{"formula": "monoclinic HfO₂", "sg": "P2₁/c", "case": "O-Sn pair (Oᵢ–Sn_Hf), charge -1, spin 1/2, about C1 symmetry, nucleus: O with 3 Hf at 2.04 to 2.14 Å, 2.5 Å from the atom with the most spin", "xc": "r2SCAN on HSE06 geometries", "remark": "this charge is never the stable one", "e²qQ/h for ¹⁷O [MHz]": 0.83, "N↑ − N↓ in the atom's Voronoi cell [electrons]": 0.041}